{"formula": "Ni1 S3 Ta1", "sg": "P2₁/m", "xc": "r2SCAN+rVV10", "imaginary dielectric function ε2 (interband only) at 3 eV": 8.0, "imaginary dielectric function ε2 (interband only) at 5 eV": 6.0}
{"formula": "Al4 C1 O4", "sg": "Cmc2₁", "xc": "r2SCAN", "rigidity modulus [GPa]": 73.1, "E [GPa]": 186, "transverse contraction ratio": 0.27, "D_calc [g/cm^3]": 2.74, "bulk modulus −V(∂P/∂V) [GPa]": 134, "universal elastic anisotropy index": 0.27}
{"formula": "Co1 Na1 Np2 S4", "sg": "Cmcm", "xc": "r2SCAN", "E_form [eV per atom]": -1.62}
{"formula": "Al2 K2 Sb3", "sg": "P2₁/c", "xc": "r2SCAN+rVV10", "average Bader charge of K [e]": 0.77, "average Bader charge of Al [e]": 1.67, "average Bader charge of Sb [e]": -1.62}
{"formula": "In2 La1 Pt2", "sg": "P2₁/m", "xc": "r2SCAN", "ρλ along the worst axis [×10⁻¹⁶ Ω m²]": 80.0}
{"formula": "Na6BeO4", "sg": "P63mc", "xc": "HSE06", "calculated direct band gap [eV]": 3.65, "calculated energy gap including spin-orbit interaction [eV]": 3.64}
{"formula": "Hf1 Nb6 Ti1", "sg": "Cmmm", "xc": "r2SCAN", "V/N [Å^3/atom]": 18.3}
{"formula": "Y5In2As", "sg": "I4/mcm", "xc": "r2SCAN", "intensity reflection coefficient at 450 nm [%]": 44, "intensity reflection coefficient at 550 nm [%]": 46, "intensity reflection coefficient at 633 nm [%]": 53, "intensity reflection coefficient at 650 nm [%]": 54}
{"formula": "SrLaGa", "sg": "Pnma", "xc": "r2SCAN", "absorption cross section per unit volume of a small sphere in water from 400 to 700 nm [μm²/μm³]": 17, "absorption cross section per unit volume of a small sphere in water from 700 to 1350 nm [μm²/μm³]": 3.9}
{"formula": "Co3 Cr1 La4 O12", "sg": "P-1", "xc": "HSE06", "maximum absolute local magnetic moment on Cr (atomic-sphere integration) [μ_B]": 2.40}
{"formula": "Ni2Cu7Zn3", "sg": "I4/mmm", "xc": "r2SCAN", "L* (CIELAB colour)": 85, "redness (a*)": 0.00, "b*": 6, "chroma C*": 6}
{"formula": "As2 Mn1 Sr2", "sg": "Ibam", "xc": "r2SCAN", "mean Mn spin magnetic moment including the spin polarization it induces [μ_B]": 4.74}
{"formula": "Ti3MnPd2Al3", "sg": "P-62m", "xc": "r2SCAN", "ħω_p [eV]": 2.25, "RMS Fermi velocity [×10⁵ m/s]": 2.07, "resistivity–mean free path product (ρλ) [×10⁻¹⁶ Ω m²]": 23.6, "lowest Drude plasma frequency [eV]": 2.15, "ωp,max [eV]": 2.30, "figure of merit ρλ along the optimal transport axis [×10⁻¹⁶ Ω m²]": 22.4}
{"formula": "Ga2 Mg1 O8 V3", "sg": "C2/m", "xc": "r2SCAN+U", "magnitude of the Ga quadrupole coupling constant [MHz]": 3.17, "highest zero-field quadrupole resonance frequency of the Ga nuclei [MHz]": 1.81}
{"formula": "Ca3 Mg2 Pd3", "sg": "P6₃/mcm", "xc": "r2SCAN", "intensity reflection coefficient at 450 nm [%]": 45, "intensity reflection coefficient at 550 nm [%]": 68, "intensity reflection coefficient at 633 nm [%]": 75, "intensity reflection coefficient at 650 nm [%]": 75}
{"formula": "fluorite-type PuH₂", "xc": "r2SCAN", "average atomic basin volume of plutonium from Bader analysis [Å^3]": 22.4, "average atomic basin volume of hydrogen from Bader analysis [Å^3]": 7.8}
{"formula": "Nb2 Pt1 S2 Se4", "sg": "C2/m", "xc": "r2SCAN+rVV10", "ρλ along the worst axis [×10⁻¹⁶ Ω m²]": 970}
{"formula": "Ti4MoGa3", "sg": "I4/mmm", "xc": "r2SCAN", "per-atom electron population of the occupied Ga(4p) states": 2.5, "occupied Ga 4p band centre relative to EF [eV]": -3.22}
{"formula": "NiPd6Cu", "sg": "P4/mmm", "xc": "r2SCAN", "intensity reflection coefficient at 450 nm [%]": 64, "intensity reflection coefficient at 550 nm [%]": 69, "intensity reflection coefficient at 633 nm [%]": 72, "intensity reflection coefficient at 650 nm [%]": 73}
{"formula": "Pd4 Pt5 Zn2", "sg": "C2/m", "xc": "r2SCAN", "L* (CIELAB colour)": 85, "redness (a*)": 1, "b*": 4, "chroma C*": 4}
{"formula": "Co4 Ga3 Ge1", "sg": "R3", "xc": "r2SCAN", "average Bader charge of Co [e]": -0.20, "average Bader charge of Ga [e]": 0.27, "average Bader charge of Ge [e]": -0.03}
{"formula": "Ni2RhPt", "sg": "P4/mmm", "xc": "r2SCAN", "per-atom electron population of the occupied Ni(3d) states": 8.7, "occupied Ni 3d band centre relative to EF [eV]": -2.18, "per-atom electron population of the occupied Rh(4d) states": 8.3, "occupied Rh 4d band centre relative to EF [eV]": -2.91, "per-atom electron population of the occupied Pt(5d) states": 9.0, "occupied Pt 5d band centre relative to EF [eV]": -3.67}
{"formula": "C₂₄H₃₆N₂O₆", "sg": "P-1", "xc": "r2SCAN+rVV10 shifted to the HSE06 gap", "long-wavelength refractive index": 1.76, "optical permittivity ε_opt": 3.11, "n at 589 nm": 1.82, "long-wavelength refractive-index anisotropy": 0.410, "birefringence (λ = 589 nm)": 0.508, "Abbe number": 15}
{"formula": "Br4 Cd1 Cs1 Rb1", "sg": "Ama2", "xc": "r2SCAN+rVV10", "first-neighbor distance r(Cd–Br) [Å]": 2.61, "first-neighbor distance r(Rb–Br) [Å]": 3.32, "first-neighbor distance r(Cs–Br) [Å]": 3.50}